First-principles data

hcp Hf [P63/mmc], neutral H interstitial, 36-atom cell by r2SCAN => density of states within about 0.4 eV of the Fermi level 0.783 states/eV per atom
In3GaAs2Sb2 [Pm, monoclinic], neutral In self-interstitial, 32-atom cell by PBEsol => density of states within about 0.4 eV of the Fermi level 0.403 states/eV per atom
BiRuO3 [R3c], Sn substituting for Bi, 1 in 6 by PBE (remark: doubtful) => density of states within about 0.4 eV of the Fermi level 0.519 states/eV per atom
MnFe5Se6 [P-3m1, trigonal], Fe-site In (site 2 of 3), 20% In by LAK => density of states within about 0.4 eV of the Fermi level 0.488 states/eV per atom, spin polarisation near the Fermi level -35.31 %, net spin moment of the cell 9.225 μB, largest spin moment on one atom 3.916 μB
W3Mo2N5 [P-6m2, hexagonal], neutral Mo vacancy defect, 40-atom cell by PBE => density of states within about 0.4 eV of the Fermi level 0.479 states/eV per atom
skutterudite LaRu4P12, Ru-site Ni, 1 in 8 by r2SCAN+rVV10 => density of states within about 0.4 eV of the Fermi level 0.134 states/eV per atom
tetragonal YC2, Y-site Zr, 1 in 8 by LDA => density of states within about 0.4 eV of the Fermi level 0.276 states/eV per atom
Ag4Al [R-3m, rhombohedral], Ag-site In (next to 9 Ag and 3 Al), 6.25% In by PBEsol => density of states within about 0.4 eV of the Fermi level 0.293 states/eV per atom
WGeSi [Amm2, orthorhombic] by r2SCAN => density of states within about 0.4 eV of the Fermi level 0.138 states/eV per atom
ZrMo2 Laves phase by LDA => density of states within about 0.4 eV of the Fermi level 0.635 states/eV per atom
TiFe6Ge6 [P6/mmm, hexagonal], Ge-site Si (site 1 of 3), 5.56% Si by PBE => density of states within about 0.4 eV of the Fermi level 0.915 states/eV per atom, spin polarisation near the Fermi level -22.32 %, net spin moment of the cell 29.69 μB, largest spin moment on one atom 1.666 μB
AgAl6 [C2/m, monoclinic] by PBE => density of states within about 0.4 eV of the Fermi level 0.391 states/eV per atom